pyrite-type SiN2, -1% uniaxial strain along [111] by HSE06+BSE → binding energy of the first direct exciton 0.337 eV, refractive index at λ = 589 nm from the Bethe–Salpeter equation 2.316
SBr in Aea2, at 4 GPa by HSE06+BSE → binding energy of the first direct exciton 0.548 eV, lowest dipole-allowed exciton energy 2.536 eV